Calculated properties

DFT (r2SCAN) gives TmCo12B6 (space group R-3m) a mean Bader charge (Tm) of 1.80 e, a mean Bader charge (Co) of 0.04 e and a mean Bader charge (B) of -0.37 e.
DFT (r2SCAN) gives Ba2TaO5 (space group Pnma, No. 62) a mean Bader charge (Ba) of 1.61 e, a mean Bader charge (Ta) of 2.88 e and a mean Bader charge (O) of -1.22 e.
r2SCAN+U predicts that Fe2V3Sb(PO4)6 (space group P1, No. 1) has a mean Bader charge (Fe) of 1.57 e, a mean Bader charge (V) of 2.08 e, a mean Bader charge (Sb) of 3.25 e, a mean Bader charge (P) of 3.90 e and a mean Bader charge (O) of -1.50 e.
DFT (r2SCAN) predicts that MnCo4Sn6 (space group Cm, No. 8) has a mean Bader charge (Mn) of 0.71 e, a mean Bader charge (Co) of -0.48 e and a mean Bader charge (Sn) of 0.20 e.
DFT (r2SCAN) gives Sr2Zn3AlSi4 (space group P-4m2) a mean Bader charge (Sr) of 1.38 e, a mean Bader charge (Zn) of -0.03 e, a mean Bader charge (Al) of 1.60 e and a mean Bader charge (Si) of -1.06 e.
r2SCAN+rVV10 predicts that Tl2AuBr5 (space group C2/m, No. 12) has a mean Bader charge (Tl) of 0.68 e, a mean Bader charge (Au) of 0.51 e and a mean Bader charge (Br) of -0.38 e.
DFT (r2SCAN) predicts that Sr (space group Im-3m, No. 229) has a mean Bader charge (Sr) of 0.00 e.
DFT (r2SCAN) predicts that Ca3Ir2Ga4 (space group C2/m, No. 12) has a mean Bader charge (Ca) of 1.38 e, a mean Bader charge (Ir) of -1.77 e and a mean Bader charge (Ga) of -0.15 e.
DFT (r2SCAN) gives SrNiP (space group P6_3/mmc, No. 194) a mean Bader charge (Sr) of 1.38 e, a mean Bader charge (Ni) of -0.25 e and a mean Bader charge (P) of -1.13 e.
DFT (r2SCAN) gives La2CuAgSi2 (space group P-6m2) a mean Bader charge (La) of 1.58 e, a mean Bader charge (Cu) of -0.43 e, a mean Bader charge (Ag) of -0.70 e and a mean Bader charge (Si) of -1.01 e.
r2SCAN+U predicts that Sr3Fe2O5Cl2 (space group I4/mmm, No. 139) has a mean Bader charge (Sr) of 1.61 e, a mean Bader charge (Fe) of 1.83 e, a mean Bader charge (O) of -1.37 e and a mean Bader charge (Cl) of -0.82 e.
DFT (r2SCAN) predicts that LaCo2Al10 (space group Cmcm, No. 63) has a mean Bader charge (La) of 1.18 e, a mean Bader charge (Co) of -2.86 e and a mean Bader charge (Al) of 0.45 e.
r2SCAN+rVV10 predicts that Sr2ZnHfSe5 (space group Cmc2_1, No. 36) has a mean Bader charge (Sr) of 1.52 e, a mean Bader charge (Zn) of 0.77 e, a mean Bader charge (Hf) of 2.12 e and a mean Bader charge (Se) of -1.19 e.
DFT (r2SCAN) predicts that TbVO2(SeO3)2 (space group P21/m) has a mean Bader charge (Tb) of 2.31 e, a mean Bader charge (V) of 2.33 e, a mean Bader charge (Se) of 2.13 e and a mean Bader charge (O) of -1.11 e.
DFT (r2SCAN) predicts that Fe3Al2 (space group Fdd2, No. 43) has a mean Bader charge (Fe) of -0.82 e and a mean Bader charge (Al) of 1.23 e.
r2SCAN+U predicts that SrYFe2O6 (space group Pmn2_1, No. 31) has a mean Bader charge (Sr) of 1.61 e, a mean Bader charge (Y) of 2.25 e, a mean Bader charge (Fe) of 1.92 e and a mean Bader charge (O) of -1.28 e.
r2SCAN+rVV10 predicts that Na2U3Se8 (space group C2/m, No. 12) has a mean Bader charge (Na) of 0.87 e, a mean Bader charge (U) of 2.00 e and a mean Bader charge (Se) of -0.97 e.
r2SCAN+rVV10 predicts that Ca2BiAt (space group R-3m) has a mean Bader charge (Ca) of 1.42 e, a mean Bader charge (Bi) of -1.98 e and a mean Bader charge (At) of -0.87 e.
r2SCAN+U+rVV10 predicts that CsDyMnCl6 (space group P312, No. 149) has a mean Bader charge (Cs) of 0.90 e, a mean Bader charge (Dy) of 2.13 e, a mean Bader charge (Mn) of 1.46 e and a mean Bader charge (Cl) of -0.75 e.
DFT (r2SCAN) predicts that Y2ScAl6 (space group P6/mmm, No. 191) has a mean Bader charge (Y) of 1.39 e, a mean Bader charge (Sc) of 1.40 e and a mean Bader charge (Al) of -0.70 e.
DFT (r2SCAN) predicts that TiRhGa (space group P-62m, No. 189) has a mean Bader charge (Ti) of 1.43 e, a mean Bader charge (Rh) of -1.38 e and a mean Bader charge (Ga) of -0.05 e.
r2SCAN+rVV10 predicts that (NH4)2C8O4F4 (space group C2/m, No. 12) has a mean Bader charge (C) of 0.76 e, a mean Bader charge (H) of 0.51 e, a mean Bader charge (O) of -1.27 e, a mean Bader charge (N) of -1.19 e and a mean Bader charge (F) of -0.67 e.
r2SCAN+rVV10 gives K5NaI6 (space group C2/m, No. 12) a mean Bader charge (K) of 0.82 e, a mean Bader charge (Na) of 0.88 e and a mean Bader charge (I) of -0.83 e.
r2SCAN+U+rVV10 gives CsMn2PdBr8 (space group P-1) a mean Bader charge (Cs) of 0.85 e, a mean Bader charge (Mn) of 1.31 e, a mean Bader charge (Pd) of 0.67 e and a mean Bader charge (Br) of -0.52 e.